DFT results

| Compound | System | Theory | ΔE_elec (quartet − doublet) [eV] |
|---|---|---|---|
| gaseous Ni(allyl)(hfac)⁻ | doublet, anion of: (allyl)(hexafluoroacetylacetonato)nickel | B2GP-PLYP-D3(BJ)//ωB97X-D3(BJ) | 0.89 |